Computed values

Task: estimate the r2SCAN result for CsRbTe2 [Pmc21] (remark: without LO-TO splitting).
Answer: highest zone-center phonon 169 cm⁻¹

Q: What does PBEsol give for Ga4PAsSb2 [Pmm2, no. 25] (+1.5% uniaxial strain along [010])?
A: The calculated band gap is 0.00 eV.